{"formula": "SrCaTi2O6", "sg": "Cmcm, #63", "case": "(001) biaxial strain, ε = +2%", "xc": "DFT (PBE)", "d_max from O to its first coordination shell [angstrom]": 2.021, "out-of-plane strain normal to (001) [%]": -1.340}
{"formula": "Li3PO4", "sg": "Pnma", "xc": "DFT (PBEsol)", "d_max from O to its first coordination shell [angstrom]": 1.555}
{"formula": "MgZnO2", "sg": "Ima2, #46", "case": "uniaxial strain ε = +0.75% along [010]", "xc": "DFT (PBEsol)", "d_max from O to its first coordination shell [angstrom]": 1.991, "strain averaged over the two transverse directions [%]": -0.265}
{"formula": "H2MnFeO4", "sg": "Pmc21, #26", "case": "external pressure of 2 GPa", "xc": "DFT (r2SCAN)", "d_max from O to its first coordination shell [angstrom]": 1.988, "dilatation ΔV/V [%]": -1.512}
{"formula": "Nb3MoO8", "sg": "C222, #21", "case": "uniaxial strain ε = +0.75% along [001]", "xc": "DFT (PBEsol)", "d_max from O to its first coordination shell [angstrom]": 2.171, "strain averaged over the two transverse directions [%]": -0.269}
{"formula": "monoclinic gallium(III) oxide", "case": "(001) biaxial strain, ε = +1.2%", "xc": "DFT (PBEsol)", "d_max from O to its first coordination shell [angstrom]": 2.093, "out-of-plane strain normal to (001) [%]": -0.754}
{"formula": "V3CrO8", "sg": "C2/m, #12", "case": "(100) biaxial strain, ε = +3%", "xc": "DFT (PBE)", "d_max from O to its first coordination shell [angstrom]": 1.981, "out-of-plane strain normal to (100) [%]": -3.561}
{"formula": "CdZnO2", "sg": "Cm", "case": "+1% uniaxial strain along [010]", "xc": "DFT (PBE)", "d_max from O to its first coordination shell [angstrom]": 2.226, "strain averaged over the two transverse directions [%]": -0.366}